gas-phase reaction GaCl2(OAc) → GaCl2 + OAc / a collision-limit estimate on CCSD(T)//PBE0-D3(BJ) (remark: not checked against measurements; the program warned about an electronic state) / log₁₀ of the upper-bound high-pressure-limit rate coefficient in s⁻¹ at 200 °C: -30.9 / log₁₀ of the upper-bound high-pressure-limit rate coefficient in s⁻¹ at 300 °C: -22.1 / log₁₀ of the upper-bound high-pressure-limit rate coefficient in s⁻¹ at 400 °C: -15.9
zircon (ZrSiO4), interstitial In atom (In_i), lowest-energy state along the hop path / r2SCAN (remark: a rival form or path lies close; not checked against measurements) / relaxation volume ΔV_rel of the +3 charge state, Fermi energy at the valence band edge: 18.3 Å3 / V_rel (q = +3, E_F = CBM): 31.6 Å3
pre-reactive complex for the protonolysis reaction HfI4 + CH3SH → Hf(CH3S)I3 + HI in the gas phase, 2S+1 = 1 / ωB97X-D3(BJ) / separation of the hydrogen and iodine atoms between which the reaction forms a bond: 3.41 angstrom / Mayer bond order of the H–I bond formed in the reaction: 0.00
amorphous SiO2 with 4.1 OH/nm², band of the Si-O stretch of O bonded to C and Si (mixed with the C-C stretch of CH3 bonded to C; one mode per cell) at the reacting site after the step O-H* + SiMe3(OEt) → O-SiMe2(OEt)* + CH4, supercell cross-section 1.5 nm² / r2SCAN+rVV10 (remark: not checked against measurements; one small patch, and a learned potential made the glass; the product may have lower forms) / IR intensity per cell with the field normal to the surface: 3.3 km/mol
gas-phase dissociative ionization e⁻ + BMe2(NMe2) → BMe2 + NMe2⁺ (rearranged) + 2 e⁻ / B2GP-PLYP-D3(BJ)//ωB97X-D3(BJ) (remark: not checked against measurements) / thermodynamic threshold energy at 0 K: 10.96 eV
amorphous In-Ga-Zn-O (In:Ga:Zn = 5:1:3), O atom (bonded to 3 In and 1 Zn; 3.86 Å from the defect) at an O vacancy holding two H (charge +2; as one H on metal and a hydroxyl; the missing O was bonded to 2 In, 1 Ga and 1 Zn; nearest metals In at 2.2 Å, Zn at 2.2 Å, In at 2.3 Å, Ga at 2.3 Å and In at 3.4 Å) / HSE06 on r2SCAN geometries (remark: such values missed their lab check; a learned potential made the glass) / ¹⁷O quadrupole coupling C_Q (eQV_zz/h): -3.07 MHz
Zn2SnO4 (P4122) with Ge on 12.5% of the Sn sites (1.5×10²¹ cm⁻³), periodic array of neutral dopants, at the undoped r2SCAN lattice, no spin-orbit coupling / TASK on r2SCAN geometries (remark: not checked against measurements) / no. of free carriers per dopant (host conduction or valence band): 0.00
first transition state for Hf–O bond cleavage in Hf(OH)F2-OHf(OH)3 (HfO2 cluster model) by H3PO4 in water, 3 further explicit waters, etchant at 1 mol/L, a path on which the metal first binds the new group; at this point: Hf-O forms / B3LYP-D4/C-PCM / interatomic distance r(Hf-O) for the bond to the departing group: 2.087 angstrom / magnitude of the imaginary vibrational frequency: 78 cm⁻¹ / length of the forming Hf–O bond: 3.506 angstrom / attack angle relative to the bond to the leaving group: 68 deg